Task: estimate the r²SCAN result for an O atom (bonded to 1 Ga and 3 Zn; 3.62 Å from the defect) at an O vacancy (charge 0; the missing O was bonded to 3 In and 1 Zn; nearest metals Zn at 1.7 Å, In at 1.8 Å, In at 2.6 Å, In at 3.1 Å and In at 3.3 Å) in a-InGaZnO$_4$ model prepared by cooling at 3 K/ps (remark: not checked against measurements; a learned potential made the glass; with the core hole its sign may differ).
Answer: O 1s binding energy shift in the initial-state approximation, relative to the O mean in the pristine film -0.24 eV and initial-state contribution to the O 1s binding energy shift, referenced to the same atom with no defect present 0.04 eV

Task: estimate the r²SCAN result for an O atom (bonded to 3 In and 1 Zn; 3.40 Å from the defect) at an O vacancy (charge +2; the missing O was bonded to 1 In, 1 Ga and 2 Zn; nearest metals Zn at 2.3 Å, Zn at 2.3 Å, Ga at 2.9 Å, Ga at 3.2 Å and In at 3.7 Å) in amorphous In-Ga-Zn-O (In:Ga:Zn = 4:2:3) (remark: not checked against measurements; a learned potential made the glass; includes a lasting rearrangement of the glass; without the cell's charged background, about 0.2 eV higher per unit of positive charge; with the core hole its sign may differ).
Answer: O 1s binding energy shift in the initial-state approximation, relative to the O mean in the pristine film 0.34 eV and initial-state contribution to the O 1s binding energy shift, referenced to the same atom with no defect present 0.19 eV

Q: What does r²SCAN give for an O atom (bonded to 2 In and 1 Ga; to 3 In and 1 Ga without the defect; 2.42 Å from the defect) at an O vacancy holding one H (charge +1; as H on metal; the missing O was bonded to 4 In; nearest metals In at 2.1 Å, In at 2.2 Å, In at 2.3 Å, In at 3.0 Å and Ga at 3.3 Å) in In-Ga-O in the amorphous phase (In:Ga at. ratio 3:1) (remark: not checked against measurements; a learned potential made the glass; without the cell's charged background, about 0.2 eV higher per unit of positive charge; with the core hole its sign may differ)?
A: The O 1s binding energy shift in the initial-state approximation, relative to the O mean in the pristine film is -0.21 eV and the initial-state contribution to the O 1s binding energy shift, referenced to the same atom with no defect present is 0.07 eV.

Task: estimate the r²SCAN result for an O atom (bonded to 4 Ga; 3.80 Å from the defect) at interstitial H (charge -1; as a hydroxyl; nearest metals Ga at 2.5 Å, Ga at 2.6 Å, Ga at 2.6 Å, Ga at 2.7 Å and Ga at 3.0 Å) in amorphous Ga$_2$O$_3$ (remark: not checked against measurements; a learned potential made the glass; metals trap two of the electrons, and in HSE06 such forms are almost never as stable as charge +1; without the cell's charged background, about 0.2 eV higher per unit of positive charge; with the core hole its sign may differ).
Answer: O 1s binding energy shift in the initial-state approximation, relative to the O mean in the pristine film 0.24 eV and initial-state contribution to the O 1s binding energy shift, referenced to the same atom with no defect present -0.15 eV

Task: estimate the r²SCAN result for an O atom (bonded to 1 Ga and 3 Zn; 3.00 Å from the defect) at an O vacancy holding two H (charge 0; as two H on metals; the missing O was bonded to 1 Ga and 2 Zn; nearest metals Zn at 1.8 Å, Zn at 1.9 Å, Ga at 2.4 Å, Zn at 3.3 Å and Ga at 3.3 Å) in amorphous In-Ga-Zn oxide (In:Ga:Zn = 1:1:4) (remark: not checked against measurements; a learned potential made the glass; with the core hole its sign may differ).
Answer: O 1s binding energy shift in the initial-state approximation, relative to the O mean in the pristine film -0.42 eV and initial-state contribution to the O 1s binding energy shift, referenced to the same atom with no defect present -0.04 eV

Task: estimate the r²SCAN result for an O atom (bonded to 1 In, 1 Ga and 1 Zn; 3.42 Å from the defect) at interstitial H (charge +1; as a hydroxyl; nearest metals Zn at 2.5 Å, Zn at 2.7 Å, Ga at 2.8 Å, In at 2.8 Å and In at 2.9 Å) in amorphous In-Ga-Zn-O (In:Ga:Zn = 2:2:1) (remark: not checked against measurements; a learned potential made the glass; without the cell's charged background, about 0.2 eV higher per unit of positive charge; with the core hole its sign may differ).
Answer: O 1s binding energy shift in the initial-state approximation, relative to the O mean in the pristine film -0.18 eV and initial-state contribution to the O 1s binding energy shift, referenced to the same atom with no defect present 0.04 eV

Task: estimate the r²SCAN result for an O atom (bonded to 3 Ga; 3.69 Å from the defect) at an O vacancy holding one H (charge -1; as H on metal; the missing O was bonded to 2 In and 1 Ga; nearest metals In at 1.4 Å, In at 1.8 Å, Ga at 2.3 Å, Zn at 3.4 Å and Zn at 3.4 Å) in amorphous In-Ga-Zn oxide (In:Ga:Zn = 1:3:2) (remark: not checked against measurements; a learned potential made the glass; metals trap two of the electrons, and in HSE06 such forms are almost never as stable as charge +1; without the cell's charged background, about 0.2 eV higher per unit of positive charge; with the core hole its sign may differ).
Answer: O 1s binding energy shift in the initial-state approximation, relative to the O mean in the pristine film 0.88 eV and initial-state contribution to the O 1s binding energy shift, referenced to the same atom with no defect present 0.33 eV

Q: What does r²SCAN give for an O atom (bonded to 2 In and 1 Ga; to 3 In without the defect; 3.32 Å from the defect) at interstitial H (charge -1; as a hydroxyl; nearest metals Ga at 2.3 Å, In at 2.5 Å, In at 2.5 Å, In at 2.8 Å and Ga at 2.9 Å) in amorphous In-Ga-Zn oxide (In:Ga:Zn = 3:1:1) (remark: not checked against measurements; a learned potential made the glass; it may ionize in a larger cell; metals trap two of the electrons, and in HSE06 such forms are almost never as stable as charge +1; includes a lasting rearrangement of the glass; without the cell's charged background, about 0.2 eV higher per unit of positive charge; with the core hole its sign may differ)?
A: The O 1s binding energy shift in the initial-state approximation, relative to the O mean in the pristine film is -0.22 eV and the initial-state contribution to the O 1s binding energy shift, referenced to the same atom with no defect present is 0.25 eV.

Task: estimate the r²SCAN result for an O atom (bonded to 1 Ga and 3 Zn; 3.47 Å from the defect) at an O vacancy holding two H (charge 0; as two H on metals; the missing O was bonded to 2 In, 1 Ga and 1 Zn; nearest metals In at 2.1 Å, In at 2.1 Å, Ga at 2.3 Å, Zn at 2.8 Å and Ga at 3.3 Å) in amorphous In-Ga-Zn oxide (In:Ga:Zn = 3:1:2) (remark: not checked against measurements; a learned potential made the glass; includes a lasting rearrangement of the glass; with the core hole its sign may differ).
Answer: O 1s binding energy shift in the initial-state approximation, relative to the O mean in the pristine film 0.10 eV and initial-state contribution to the O 1s binding energy shift, referenced to the same atom with no defect present 0.23 eV

Task: estimate the r²SCAN result for an O atom (bonded to 1 In and 2 Ga; 2.78 Å from the defect) at an O vacancy (charge +2; the missing O was bonded to 3 In; nearest metals In at 2.2 Å, In at 2.5 Å, Ga at 2.7 Å, Zn at 2.7 Å and Zn at 2.8 Å) in amorphous In-Ga-Zn-O (In:Ga:Zn = 2:1:1) (remark: not checked against measurements; a learned potential made the glass; includes a lasting rearrangement of the glass; without the cell's charged background, about 0.2 eV higher per unit of positive charge; with the core hole its sign may differ).
Answer: O 1s binding energy shift in the initial-state approximation, relative to the O mean in the pristine film 0.21 eV and initial-state contribution to the O 1s binding energy shift, referenced to the same atom with no defect present 0.35 eV

Q: What does r²SCAN give for an O atom (bonded to 4 Zn; 3.54 Å from the defect) at an O vacancy (charge 0; the missing O was bonded to 1 In and 3 Zn; nearest metals Zn at 1.8 Å, Zn at 1.8 Å, Zn at 1.8 Å, In at 2.2 Å and Zn at 3.1 Å) in In-Zn-O in the amorphous phase (In:Zn at. ratio 1:3) (remark: not checked against measurements; a learned potential made the glass; includes a lasting rearrangement of the glass; with the core hole its sign may differ)?
A: The O 1s binding energy shift in the initial-state approximation, relative to the O mean in the pristine film is 0.46 eV and the initial-state contribution to the O 1s binding energy shift, referenced to the same atom with no defect present is 0.35 eV.

Q: What does r²SCAN give for an O atom (bonded to 1 In and 3 Zn; 3.14 Å from the defect) at interstitial H (charge -1; as H on metal; nearest metals Zn at 1.7 Å, Zn at 1.8 Å, In at 2.8 Å, Zn at 2.9 Å and Zn at 3.1 Å) in In-Zn-O in the amorphous phase (In:Zn at. ratio 1:1) (remark: not checked against measurements; a learned potential made the glass; usually not the lowest form at this charge; without the cell's charged background, about 0.2 eV higher per unit of positive charge; with the core hole its sign may differ)?
A: The O 1s binding energy shift in the initial-state approximation, relative to the O mean in the pristine film is 0.01 eV and the initial-state contribution to the O 1s binding energy shift, referenced to the same atom with no defect present is -0.13 eV.